DFT results

Boltzmann equation in r²SCAN gives Ra2HgSn (space group Pmma, No. 51) a share of the lattice thermal conductivity that is tunnelling between modes at 300 K by the Boltzmann equation in r2SCAN of 13.42 % and a mean width of the phonons, as a share of their frequency, at 300 K by the Boltzmann equation in r2SCAN of 4.96 %. HSE06 gives Ag2HgGeSe3S (space group Cm) a calculated least direct gap of 0.83 eV. MPB, on r²SCAN with the gap of HSE06 predicts that LiInS2 (space group Fd-3m, No. 227) has a shortest wavelength at which a waveguide's dispersion is anomalous of 661 nm. strained cells' levels (r²SCAN, without spin-orbit coupling) predicts that Mg11SnAs8 (space group P-3m1, No. 164) (temperature: 900, bands: hse06, carriers: electrons, doping: 19) has an electrons' deformation potential of 1.6 eV. r2SCAN gives Ni3PtZn4 (space group Pmmm, No. 47) a formation energy of -0.3 eV/atom. perturbation theory (r²SCAN) predicts that SnSb2Te4 (space group P6_3mc, No. 186) (temperature: 600, bands: hse06, carriers: holes, doping: 19) has an electronic permittivity, as AMSET was given it of 36.3. r2SCAN predicts that the (10-11) surface of BaSr3In6Ga2Ge15 (space group R3) has a surface energy of 0.7 J/m2. r2SCAN predicts that the AlSi2C2N (10-10) surface (space group P6_3mc, No. 186) has a surface energy of 2.6 J/m2. r2SCAN predicts that Mg2Pt3O8 (space group R3m, No. 160) has a magnetic moment of 0.0 μB/atom. r²SCAN+rVV10 gives CsAgSnTe3 (space group C2/c, No. 15) a density of 5.25 g/cm³, an energy above competing phases of 23 meV/atom and a cohesive energy of 3.00 eV/atom. HSE06 predicts that Ba3Sr2Ge2N6 (space group C2/c) has a formation energy of -0.6 eV/atom. HSE06 predicts that TlSbSe2 (space group P-1, No. 2) has a calculated band gap of 1.3 eV. In experiments on TlSbSe2 (monoclinic, P21), the band gap is 0.82 eV (single crystal). DD-r²SCANH with spin-orbit coupling predicts that YGeAsO6 (space group P312, No. 149) has a calculated band gap of 7.4 eV. r2SCAN predicts that Ba3Ga2Ge4 (space group P31m, No. 157) has a calculated band gap of 0.0 eV. r²SCAN+rVV10 gives the NaHf4S7 (0001) surface (space group R3m, No. 160) a surface energy of 0.1 J/m2. r2SCAN gives the CuGaGeSiAs2P2 (11-2) surface (space group P1, No. 1) (remark: may be polar) a surface energy of 1.0 J/m2.